Simulation summary

r2SCAN predicts that orthorhombic Ag₂ZnGeS₂Se₂ (Fmm2) has a heat of formation of -0.4 eV atom⁻¹.